First-principles data

Compound, Space group, Case, Theory, Remark, E_strain [meV per atom], Half-trace of the in-plane stress tensor (compression negative) [GPa]
monoclinic Mg₃Pd₆Ag₂Au, "C2/m, monoclinic", +0.8% biaxial strain in the (001) plane, EAM (force field), doubtful: it relaxed to a cell whose proportions differ from the given one's by over 8%, 1.164, 1.370